Computed values

Crystal & Symmetry & Case & Functional & Remark & Top optical phonon [cm-1] \\
\hline
In & P6/mmm & - & PET-OMAD-S (machine-learned potential) & without LO-TO splitting & 104 \\
intermetallic CaPd$_{5}$ & P6/mmm & +1.6% isotropic strain within the (0001) plane & SevenNet-0 (machine-learned potential) & without LO-TO splitting & 233 \\
omega-Ti & - & - & PET-OMat-S (machine-learned potential) & without LO-TO splitting & 212 \\
vanadium tantalum oxide (VTaO$_{4}$) & R-3m & constrained to the LuTaO$_{4}$ lattice & PBE & without LO-TO splitting & 581 \\